Calculated properties

formula & space group & theory & surface energy γ [J/m^2] \\
\hline
Bi$_2$Ru$_6$Ti$_5$(001) surface & I4/mmm & r2SCAN & 0.07 \\